Calculated properties

Q: What does r2SCAN give for In2Ga3BAs6 [Pm, monoclinic]?
A: The median ħω of optical transitions is 3.991 eV.

Task: estimate the PBEsol result for CuCd2InS4 [Fmm2, orthorhombic].
Answer: median ħω of optical transitions 4.232 eV

Q: What does PBEsol give for Sc3GaN4 [P-43m, cubic]?
A: The median ħω of optical transitions is 5.532 eV and the ΔH_mix relative to ScN (F-43m) and GaN (F-43m) is 67.09 meV/atom.

Task: estimate the evGW0@r2SCAN result for SrCaGe4O10 [P1, triclinic].
Answer: median ħω of optical transitions 12.70 eV